Crystal, Space group, System, Functional, Remark, Formation energy [eV atom⁻¹]
monoclinic Br1 Cd2 Cl3 F2 K2, "Pm, No. 6", -, SevenNet-0+D3(BJ) (machine-learned potential), -, -1.9
V2W5C2N5, P3m1, -, PBEsol, -, -0.6
ScTaS4, P2/m, "sheet, 1 layer", vdW-DF, -, -1.5
hexagonal Bi1 Hf6 Hg1 Pb1, "P-6, No. 174", -, HSE06, -, -0.1
monoclinic Ca2 Cu2 Ga1, "C2/c, No. 15", -, r²SCAN, -, -0.3
cubic double perovskite Sr2CrReO6, -, -, r²SCAN, doubtful: it includes the strain energy of another functional's geometry, -2.6
hexagonal C8 La1, "P6/mmm, No. 191", -, PBEsol, -, -0.1
orthorhombic Fe2 Nb1 P2 Zr1, "Pmn21, No. 31", -, LDA, -, -1.2
monoclinic Hf5 S8 Se2, "C2/m, No. 12", -, LDA, doubtful: it includes the strain energy of another functional's geometry, -1.6
orthorhombic Ba1 Pt2 Sr1 Te2, "Imm2, No. 44", -, r²SCAN, -, -1.3
monoclinic Fe2 V6 Zr1, "C2/m, No. 12", -, SevenNet-l3i5 (machine-learned potential), -, -0.1
Ir2Cu3, R-3m, -, MACE-MPA-0 (machine-learned potential), -, 0.1